{"formula": "orthorhombic Ta₃N₅", "case": "substitutional nickel on the tantalum site, occupying 8f with 6 N neighbours averaging 2.09 Å, pure elements as chemical-potential references", "xc": "HSE06 hybrid DFT", "remark": "a hybrid suits this metal reservoir poorly; not checked against measurements", "midgap formation energy [eV]": 6.71, "ground-state defect charge for EF − EV = Eg/2 [e]": -3, "formation energy in the -1 charge state with the Fermi level at the valence band maximum [eV]": 8.43, "formation energy in the -2 charge state with the Fermi level at the valence band maximum [eV]": 9.08, "formation energy in the -3 charge state with the Fermi level at the valence band maximum [eV]": 10.11}
{"formula": "a-InGaZnO (In:Ga:Zn = 1:1:4)", "case": "O vacancy (charge +1; the missing O was bonded to 3 Zn; nearest metals Zn at 1.9 Å, Zn at 1.9 Å, Zn at 2.5 Å, Zn at 3.0 Å and Zn at 3.0 Å)", "xc": "r2SCAN meta-GGA", "remark": "not checked against measurements; a learned potential made the glass; it may ionize in a larger cell; this form is never the stable one in HSE06", "standard deviation of the full EPR spectrum due to In, Ga and H hyperfine splittings [mT]": 30.9, "standard deviation of the full EPR spectrum due to In, Ga and H hyperfine splittings excluding the largest-contributing nucleus [mT]": 18.7, "spin-density participation ratio normalised to a cell of about 160 atoms": 0.089}
{"formula": "homogeneous gas reaction in which HfI₄ and Al(CH₃)₃ swap ligands to yield Hf(CH₃)I₃ and Al(CH₃)₂I", "xc": "r²SCAN-D4//ωB97X-D3(BJ)", "remark": "not checked against measurements; a lower saddle may exist; one step's saddle wasn't found in DFT", "enthalpy of the singlet transition state for step 2 of 2 relative to the separated reactants at 298 K [kJ/mol]": 13.9}
{"formula": "amorphous In-Ga-Zn oxide (In:Ga:Zn = 10:1:1)", "case": "In atom (bonded to 5 O; to 6 O without the defect; 3.63 Å from the defect) at interstitial H (charge -1; as H on metal; nearest metals In at 1.7 Å, In at 2.2 Å, Zn at 2.3 Å, Zn at 3.4 Å and In at 3.5 Å)", "xc": "r2SCAN meta-GGA", "remark": "such values missed their lab check, which had only other elements; a learned potential made the glass; usually not the lowest form at this charge; includes a lasting rearrangement of the glass", "quadrupole coupling constant C_Q of ¹¹⁵In [MHz]": 227, "quadrupolar asymmetry parameter ηQ": 0.77}
{"formula": "bare Mo(110)", "case": "reaction InCp → C5H4In* + H* (by C-H scission; InCp = (cyclopentadienyl)indium), 1.12 nm² cell", "xc": "optB88-vdW//r²SCAN+rVV10", "remark": "r2SCAN+rVV10 missed its lab check on barriers; a higher saddle may lie on the way", "ΔETS (vs. separated reactants) [eV]": -1.82}
{"formula": "W adatom on a pseudomorphic monolayer of Ag on W(110)", "xc": "r²SCAN+rVV10", "remark": "the clean slab's structure differs between functionals; the added element's arrangement is assumed", "shortest distance to an Ag atom at the transition state of the lowest-barrier hop [Å]": 2.65, "height above the topmost atom of the clean surface at the saddle point of the lowest-barrier hop [Å]": 2.12, "net atomic charge from Bader analysis at the saddle of the easiest hop [e]": 0.26, "magnitude of the Hirshfeld atomic spin population N↑ − N↓ of the adatom at the easiest hop's saddle point [μ_B]": 4.06}
{"formula": "I loss from SiBr₃I* to give SiBr₃* and I* on the Si-terminated (210) facet of TiSi (axis convention b < c < a)", "xc": "optB88-vdW//rev-vdW-DF2", "remark": "the same calculation in rev-vdW-DF2 missed its lab check; it probably has a faster way to split; DFT didn't follow the whole path", "activation energy from the adsorbed reactant [eV]": 0.13, "Ea,app (from the gas-phase reactant) [eV]": -0.94}
{"formula": "zb-GaN:Zn,Ta with Zn on 33.3% and Ta on 16.7% of cation sites", "case": "zero stress, one Ga₂₄Zn₁₆Ta₈N₄₈ special quasirandom structure (SQS)", "xc": "HSE06 on r²SCAN+rVV10 geometries", "remark": "this method missed its lab check", "calculated energy gap (counting any defect levels) [eV]": 1.74}